crystal, case, theory, remark, "E_bind(H) referenced to H interstitial 4.4 Å deep in a-Al2O3, E_F = E_C of InP, positive for binding [eV]"
V_O–H complex near the interface of Al2O3 with In-terminated InP(001), "0.1 Å into the amorphous Al2O3 from interface 1, the upper cation-terminated (001) face of InP against Al2O3", r2SCAN, one site in one model; includes a wider rearrangement of the stack; not checked against measurements, -0.51